When the tetragonal TiTaNbRh(110) surface (P4mm, #99) (9.0-Å-thick slab) is calculated with PET-OMat-S (machine-learned potential), the surface energy is 2.0 J/m².

We ran hybrid DFT (HSE06) on the trigonal PbGeTeO6(11-20) surface (P312, #149) (5.1-Å-thick slab) and found that its mean distance to the nearest neighbour is 1.851 Å, its distance between the film's outermost nuclei is 4.156 Å and its shortest distance between two atoms is 1.693 Å.

We ran DFT (PBEsol) on Au substituting for Zn (site 2 of 3) in Cd3Zn3Se5Te (P3m1) (1 in 12) (remark: doubtful) and found that its net spin moment of the cell is 0.361 μB and its largest spin moment on one atom is 0.063 μB.

When tetragonal Mg2MnIr5B2 (P4/mbm, #127) is calculated with vdW-DF2 (remark: not the ground state), the density of states within about 0.4 eV of the Fermi level is 0.370 states/eV per atom, the spin polarisation near the Fermi level is 32.05 % and the largest spin moment on one atom is 2.951 μB.

We ran BLYP on a Co dopant on a Ni site (next to 3 Ge) in hexagonal La2Ni2GeSi (P-6m2, #187) (1/8 substitution) (remark: doubtful: it includes the strain energy of another functional's geometry) and found that its substitution energy is 0.6 eV.

We ran MACE-MPA-0 (machine-learned potential) on the tetragonal Ti2MoAl(110) surface (P4/mmm, #123) (9.1-Å-thick slab) and found that its surface energy is 2.0 J/m².

We ran DFT (r2SCAN) on tetragonal MgZn4Te5 (I-4m2, #119) and found that its lattice constant a is 4.362 Å and its lattice constant c is 31.07 Å.

When a (100)-oriented film of NbPt (ca. 9 Å thick, outermost niobium exchanged for vanadium) is calculated with LDA (VWN), the theoretical band gap is 0.0 eV.